HISS predicts that Cl occupying the oxygen site in amorphous 2:3:1 In-Ga-Zn oxide (averaged over sites) (remark: a learned potential made the glass; not checked against measurements; some of its traps are shallow in r2SCAN, and may ionise in a larger cell) has a trap depth Ec − Et (+/−) of -0.28 eV.
HSE06 predicts that interstitial O in amorphous InGaZnO4 (cooled at 270 K/ps) (at a site where it rests at charge 0 as a peroxide ion, with O bonded to Ga at 1.98 Å, Ga at 2.12 Å, and O bonded to In at 2.09 Å, In at 2.22 Å) (remark: a learned potential made the glass; not checked against measurements, and a related check on crystals missed; a single hole may be bound too weakly; one site in one model; includes a lasting rearrangement of the glass; a lower form of another sort isn't counted) has a trap depth Ec − Et (−/2−) of 1.91 eV and a trap level Et − Ev (−/2−) of 0.42 eV.
HSE06 gives Cl occupying the oxygen site in amorphous 2:1:2 In-Ga-Zn oxide (fourfold-coordinated O site, originally 1.88 Å from Zn, 2.07 Å from Ga, 2.16 and 2.34 Å from two In) (remark: a learned potential made the glass; not checked against measurements; one site in one model; one of its charges may have a lower form; includes a lasting rearrangement of the glass) a trap depth Ec − Et (+/−) of -0.64 eV.